First-principles data

Sn4TeS3Se4 (space group P3m1), sheet, 2 layers by PBE+D3(BJ) => E_vac − E_CBM 5.3 eV
trigonal MoWNbC3 (space group P3m1, trigonal), N dopant on a C site (next to 3 Mo and 3 Nb), 1 out of 12 by PET-OMAD-S (machine-learned potential) => energy of substitution -1.8 eV
trigonal PtSn3Te8 (10-10) (space group P-3m1, trigonal), film thickness 11.1 Å by DFT-PBE => E_vac − EF 4.9 eV
FeB-type hafnium monosilicide (space group Pnma, orthorhombic), neutral Hf vacancy, supercell size: 32 atoms by DFT-PBE => DOS within ~0.4 eV of EF 0.367 states/eV per atom
cubic sodium thiophosphate (001) (space group I-43m, cubic), film thickness 13.8 Å by PBE+D3 (remark: doubtful: it includes the strain energy of another functional's geometry) => specific surface energy 0.5 J/m2
SnSi3 (space group R3m), Ga substituting for Si (next to 3 Si and 1 Sn), under +3% of biaxial strain in the (0001) plane ({111} on the underlying cubic axes), 1 in 21 by DFT (LDA) (remark: doubtful: it includes the strain energy of another functional's geometry) => energy of substitution 0.1 eV
tetragonal Ru2LuSi2 (space group I4/mmm, tetragonal), neutral Lu-on-Ru antisite defect, supercell size: 25 atoms by DFT-r2SCAN => DOS within ~0.4 eV of EF 0.485 states/eV per atom
delta-tungsten mononitride (11-20), film thickness 8.6 Å by DFT-PBE => E_vac − EF 4.5 eV [observed: WN (phase not stated): work function 5 eV (capacitor top electrode material)]
Ga2AlAs3 (space group P3m1) by SevenNet-l3i5 (machine-learned potential) => mean atomic volume 24 Å³/atom
monoclinic GaIn5Te3Se3 (space group Cm, monoclinic), sheet, 1 ML by r²SCAN+D3(BJ) => E_vac − E_CBM 3.9 eV
2H-tungsten disulfide, sheet, 1 ML by vdW-DF2 => energy of cleavage 0.3 J/m2
monoclinic Al3GaMg2O8 (space group C2/m, monoclinic), neutral Al vacancy (4-fold site), supercell size: 28 atoms by DFT-PBE => net μ_spin per cell 3.001 Bohr magnetons, largest atomic spin magnetic moment 0.688 Bohr magnetons
trigonal TiSiC2 (11-20) (space group P3m1, trigonal), film thickness 4.9 Å by HSE03 => calculated energy band gap 0.9 eV
monoclinic Si2Ge3C7 (space group Cm, monoclinic) by DFT (LDA) (remark: doubtful: it includes the strain energy of another functional's geometry) => mixing enthalpy with respect to Cm Si5C7 and Cm Ge5C7 25.88 meV/atom
monoclinic PtPdSe4 (space group P2_1/c, monoclinic) by DFT-r2SCAN => DOS within ~0.4 eV of EF 0.576 states/eV per atom
α-bismuth oxide (010) (space group P2_1/c, monoclinic), film thickness 16.2 Å by DFT-PBEsol => mean nearest-neighbour (NN) spacing 2.152 Å, film thickness t from the outermost nuclear positions 15.37 Å, minimum interatomic distance 2.103 Å
tetragonal AuAg (101) (space group P4/mmm, tetragonal), film thickness 9.4 Å by DFT-r2SCAN (remark: doubtful: the k-mesh, or the interpolation on it, may be too coarse) => E_vac − EF 4.8 eV
InGaZnO4 (space group R3m), neutral O vacancy (next to 3 In and 1 Zn), 28-atom cell by HSE06@PBE => calculated widest gap in the density of states around EF 1.739 eV, calculated E_gap (HOMO-LUMO) 1.739 eV [observed: undoped InGaZnO4 (phase not stated): band gap 3.4 eV]
Al2CuAg2, (001) film, approximately 9 Å in thickness, {110}-oriented in the parent tetragonal frame, nickel in place of the outermost silver by DFT-PBE => E_vac − EF 4.5 eV
ScRh3B (space group Pm-3m), neutral Sc-on-Rh antisite, 40-atom cell by DFT-PBE => DOS within ~0.4 eV of EF 0.408 states/eV per atom
rhombohedral TaSiC2 (11-20) (space group R3m, rhombohedral), film thickness 8.0 Å by DFT-r2SCAN => DOS within ~0.2 eV of EF 0.204 states/eV per atom
CuAu-type copper indium diselenide, neutral Cu vacancy, supercell size: 32 atoms by DFT-r2SCAN => calculated widest gap in the density of states around EF 0.257 eV, calculated E_gap (HOMO-LUMO) 0.000 eV [observed: undoped CuInSe2 (I-42d): band gap 1.04 eV (298 K)]
trigonal Pt2Ge (space group P31m, trigonal), neutral Pt vacancy (10-fold site), supercell of 27 atoms, under germanium-rich conditions by PET-OMat-S (machine-learned potential) => ΔEf -0.2 eV
Pb2STe (space group R-3m) by MACE-MPA-0 (machine-learned potential) => mean atomic volume 31 Å³/atom